Benchmark for LaPdP (P63/mmc)

Lattice constant c. Measurements give 7.909 Å (Ni2In type). Calculations give 7.991 Å with DFT-r2SCAN and 7.915 Å with DFT-PBEsol.

Lattice constant a. In the lab it is 4.269 Å (Ni2In type). Calculations give 4.28 Å with DFT-r2SCAN and 4.225 Å with DFT-PBEsol.